DFT results

Q: What does HSE06 hybrid DFT give for CdAlAsSe (space group R3m)?
A: The formation energy from the elements is -0.68 eV/atom.

Q: What does HSE06 hybrid DFT give for the neutral H interstitial in SrZnB2O5 (space group C2, No. 5) (supercell of 27 atoms)?
A: The theoretical largest gap near EF is 4.134 eV and the theoretical ε(lowest unoccupied) − ε(highest occupied) is 0.000 eV.

Task: estimate the r2SCAN meta-GGA result for a (11-20)-oriented surface of ScPd2AgGa2 (space group P-3m1, No. 164) (film thickness 8.8 Å).
Answer: WF 4.40 eV

Task: estimate the vdW-DF3-opt1 result for a (100)-oriented surface of Zr4NbN4 (space group I4/m, No. 87) (film thickness 10.6 Å).
Answer: N(E) within ~0.2 eV of EF 0.470 states/eV per atom